DFT results

Q: What does GFN1-xTB (tight binding) give for SnGe$_4$Si (No. 156)?
A: The volume is 25.1 Å³/atom.

Task: estimate the r2SCAN result for zinc-blende ZnTe.
Answer: Poisson's ratio (Hill average) 0.283, longitudinal speed of sound in a polycrystal 3.856 km/s, transverse speed of sound in a polycrystal 2.121 km/s and elastic Debye temperature 230.2 K
In the lab, ZnTe (F-43m) shows a Poisson's ratio of 0.3, a longitudinal speed of sound of 3.8 km/s (298 K) and a Debye temperature of 223 K (zincblende, from elastic constants, low-temperature limit).